HSE06, on the structure from r²SCAN+U predicts that MnO3Zr (R3c) has an ε∞ of 4.34.